compound, system, method, remark, ⁶⁹Ga isotropic hyperfine coupling [MHz], axial hyperfine coupling constant b of ⁶⁹Ga (with A∥ = a + 2b) [MHz]
wurtzite GaN, "vacancy–vacancy defect pair (Vac_{N}–Vac_{Ga}), charge -1, spin 1/2, about C1 symmetry, nucleus: Ga with 4 N at 1.92 to 1.96 Å, 1.92 Å from the atom with the most spin, the lower in isotropic coupling's size of 2 such", DD-PBE0 on HSE06 geometries, the isotropic part lacks core polarization, -96.2, 0.83